crystal, case, theory, remark, "electron affinity (EA) based on the bulk conduction band edge, averaged over the top and bottom surfaces [eV]"
a free-standing (110) film of 3 cation layers cut from polar orthorhombic (Pca21) HfO2, "polar axis c, bare", HSE06 on r²SCAN+rVV10 geometries, not checked against measurements; it may have no barrier to the lower form; only metastable; the k-mesh can miss a band edge, 0.45